Calculated properties

| Formula | Space group | Case | Functional | Remark | Isotropic ⁷³Ge hyperfine constant [MHz] | ⁷³Ge axial hyperfine parameter b (defined by A∥ = a + 2b) [MHz] |
|---|---|---|---|---|---|---|
| β-silicon nitride | P6_3/m, No. 176 | silicon-germanium pair (Si_N–Ge_Si), charge +2, spin 1/2, on the N site with 3 Si at a mean 1.74 Å, about Cs symmetry, nucleus: Ge with 5 N at 2.50 to 2.87 Å and 3 Si at 2.50 to 2.83 Å, part of the defect and with the most spin | PBEsol on HSE06 geometries | the isotropic part lacks core polarization | 11.5 | -19.3 |
| germanium | - | hydrogen-tin pair (H_i–Sn_Ge), at the measured lattice, charge 0, spin 1/2, about C3v symmetry, nucleus: Ge with 4 Ge at 2.45 to 2.46 Å, 9.14 Å from the atom with the most spin, mean of 3 alike | r²SCAN on HSE06 geometries | this charge is never the stable one; sensitive to the k-mesh; the isotropic part lacks core polarization | -3.40 | -0.44 |
| zinc-blende SiGe | F-43m | Se on Si's site, an ordered alloy, charge +1, spin 1/2, about Td symmetry, nucleus: Ge with 4 Si at 2.40 Å, 6.6 Å from the atom with the most spin, mean of 12 alike | PBEsol on HSE06 geometries | the isotropic part lacks core polarization | -3.18 | 0.00 |
| rutile germanium oxide | P4_2/mnm, No. 136 | silver substitutional on germanium (Ag_Ge), charge -1, spin 1, about D2h symmetry, nucleus: Ge with 6 O at 1.82 to 1.93 Å, 2.91 Å from the atom with the most spin, mean of 2 alike | DD-PBE0 on HSE06 geometries | the isotropic part lacks core polarization | 5.22 | -0.06 |
| cubic yttrium(III) oxide | - | germanium substitutional on yttrium (Ge_Y), charge 0, spin 1/2, on the Y site with 6 O at a mean 2.28 Å, about C3 symmetry, nucleus: Ge with 3 O at 1.89 Å, part of the defect and with the most spin | DD-PBE0 on HSE06 geometries | this charge is never the stable one; the isotropic part lacks core polarization | -960 | -14.7 |
| silicon | - | tellurium-germanium pair (Te_Si–Ge_Si), charge +1, spin 1/2, about C3v symmetry, nucleus: Ge with 3 Si at 2.37 to 2.38 Å and 1 Te at 2.73 Å, part of the defect and with the most spin | r²SCAN on HSE06 geometries | probably depends on the cell's size; sensitive to the k-mesh; rough, as it's sensitive to the k-mesh; the isotropic part lacks core polarization | -1.87 | -4.62 |
| sapphire (aluminium oxide) | - | zinc-germanium pair (Zn_Al–Ge_Al), charge -1, spin 1/2, about C3 symmetry, nucleus: Ge with 6 O at 1.99 to 2.07 Å, part of the defect and with the most spin | DD-PBE0 on HSE06 geometries | this charge is never the stable one; the isotropic part lacks core polarization | -1612 | -3.54 |
| A-type lanthanum(III) oxide | - | hydrogen-germanium pair (H_i–Ge_La), charge +1, spin 1/2, about Cs symmetry, nucleus: Ge with 4 O at 1.86 to 1.93 Å, part of the defect and with the most spin | r²SCAN on HSE06 geometries | this charge is never the stable one; the isotropic part lacks core polarization | -565 | -12.1 |